First-principles data

Task: estimate the r²SCAN+rVV10 result for a film of monoclinic HfSe3(001) on cubic KTaO3(100).
Answer: work of separation 0.23 J/m2, shortest interatomic distance across the interface 3.26 Å and interfacial dipole shift 0.35 eV

Task: estimate the r²SCAN+rVV10 result for S-ended Ti2SC(0001) (211 MAX structure) covered by Zn(0001).
Answer: work of separation 1.09 J/m2, adhesion work (no more than twice the surface energy of the metal) 1.09 J/m2, wetting angle 27 deg and film–substrate separation 2.57 Å

Task: estimate the r²SCAN+rVV10 result for SnO2(110) (rutile structure) covered by TiAl(101) (remark: this method failed its lab check).
Answer: work of separation 2.72 J/m2, adhesion work (no more than twice the surface energy of the metal) 2.72 J/m2 and wetting angle 71 deg

Q: What does r²SCAN+rVV10 give for a film of hexagonal TiSe(10-10) on WC-type MoP(10-10)?
A: The work of separation is 1.18 J/m2, the shortest interatomic distance across the interface is 2.30 Å and the work function of TiSe minus that of MoP is -1.47 eV.

Q: What does r²SCAN+rVV10 give for a film of β-W(100) on hexagonal Zr(10-10)?
A: The work of separation is 4.97 J/m2, the shortest interatomic distance across the interface is 2.62 Å and the work function of W minus that of Zr is 0.67 eV.

Q: What does r²SCAN+rVV10 give for Pnnm PtO2(110) on F-43m ZnS(110)?
A: The work of separation is 1.42 J/m2, the shortest interatomic distance across the interface is 1.66 Å and the interfacial dipole shift is 2.19 eV.

Task: estimate the r²SCAN+rVV10 result for a film of TiO2(100) [P4_2/mnm] on anti-Ruddlesden-Popper Ca4P2O(001).
Answer: work of separation 0.98 J/m2, shortest interatomic distance across the interface 2.23 Å and interfacial dipole shift 1.63 eV

Task: estimate the r²SCAN+rVV10 result for a film of tetragonal Ga2AsP(112) [zincblende (110)] on cubic Cu3TaS4(110).
Answer: work of separation 0.76 J/m2, shortest interatomic distance across the interface 2.21 Å and interfacial dipole shift -1.46 eV

Q: What does r²SCAN+rVV10 give for a film of rhombohedral LiCoO2(10-14) on double perovskite Ca3WO6(001)?
A: The work of separation is 1.59 J/m2, the shortest interatomic distance across the interface is 1.92 Å and the interfacial dipole shift is 0.47 eV.

Q: What does r²SCAN+rVV10 give for I4/mcm Zr2Si(101) on Cmc21 Ge2ON2(110) (remark: this method failed a lab check: work of separation)?
A: The work of separation is 3.11 J/m2.

Task: estimate the r²SCAN+rVV10 result for Pnma Ru4Si3(010) on P-3c1 Mg4Nb2O9(0001) (remark: this method failed a lab check: work of separation).
Answer: work of separation 0.77 J/m2

Q: What does r²SCAN+rVV10 give for a film of cubic FeNi3(100) on tetragonal HfO2(001) (remark: this method failed a lab check: work of separation)?
A: The work of separation is 1.89 J/m2.

Q: What does r²SCAN+rVV10 give for a film of tetragonal TiAl(110) on cubic AgBr(100) (remark: this method failed a lab check: work of separation)?
A: The work of separation is 1.57 J/m2.

Task: estimate the r²SCAN+rVV10 result for Pm-3m TmTl(100) on I4/mmm Ba2ZnN2(001) (remark: this method failed a lab check: work of separation).
Answer: work of separation 2.01 J/m2

Task: estimate the r²SCAN+rVV10 result for a film of tetragonal Zr3Ge(110) on cubic MgPd(110).
Answer: work of separation 2.98 J/m2, shortest interatomic distance across the interface 2.65 Å and work function of Zr3Ge minus that of MgPd -0.44 eV

Task: estimate the r²SCAN+rVV10 result for a film of rhombohedral Ni3Se2(10-11) on tetragonal Ga2AsP(100) [zincblende (110)] (remark: this method failed a lab check: work of separation).
Answer: work of separation 0.78 J/m2